Computed values

[DFT (r2SCAN)] underdense amorphous InGaZnO₄ of density 5.53 g/cm³, O atom (bonded to 1 In and 2 Zn; 3.29 Å from the defect) at an O vacancy (charge 0; the missing O was bonded to 2 Ga and 2 Zn; nearest metals Ga at 1.2 Å, Zn at 1.8 Å, Zn at 1.9 Å, Ga at 2.6 Å and Ga at 2.9 Å) (remark: not checked against measurements; a learned potential made the glass; with the core hole its sign may differ): initial-state O 1s core-level binding energy shift relative to the O average in the defect-free film = -1.00 eV, ΔE_B(O 1s, initial state) with respect to the same site in the defect-free cell = 0.12 eV